DFT results

Q: What does PBEsol give for a freestanding sheet of WMoSe$_{4}$?
A: The valence band maximum below the vacuum level is 5.29 eV.